- sapphire (alumina), interstitial Ru atom (Ru_i), charge +3, spin 1/2, about C1 symmetry, nucleus: Ru with 6 O at 1.93 to 2.07 Å and 1 Al at 2.26 Å, part of the defect and with the most spin: PBEsol on HSE06 geometries (remark: not checked against measurements) ¹⁰¹Ru quadrupole coupling constant CQ -179 MHz
- diamond-cubic germanium (Fd-3m), substitutional Ru (Ru_Ge), at the measured lattice, charge -1, spin 1/2, about C3v symmetry, nucleus: Ru with 4 Ge at 2.34 to 2.37 Å, part of the defect and with the most spin: hybrid DFT (HSE06) (remark: not checked against measurements; sensitive to the k-mesh; rough, as it's sensitive to the k-mesh) ¹⁰¹Ru quadrupole coupling constant CQ -133 MHz, ηQ 0.00